At the LDA level, the (100) surface of AlGa₂Sb₃ (space group Imm2) (film 8.8 angstroms in thickness) shows a calculated direct gap Eg,dir of 0.842 eV.
At the r²SCAN level, the (10-10) surface of In5GaN6 (space group P31m) (15.6 Å film) shows an electron affinity of 4.8 eV.